Simulation summary

Formula	Symmetry	Method	Theoretical band-gap energy [eV]
Cs2Li2PbBr6	C2/m	HSE06 hybrid DFT	4.42
Sc$_3$Rh$_2$Pt	P4/mmm, no. 123	r2SCAN meta-GGA	0.00